Calculated properties

1. Hf2GeSn in R3m: PBE frequency of the lowest Γ-point optical mode (negative values denote imaginary frequencies) 92.05 cm^-1